1. HfSi2O6 (C222), at p = 12 GPa: GGA-PBE calculated energy gap 4.70 eV
2. ordered SrTi0.5Zr0.5O3 (P4/mmm), at p = 4.5 GPa: GGA-PBEsol calculated energy gap 1.87 eV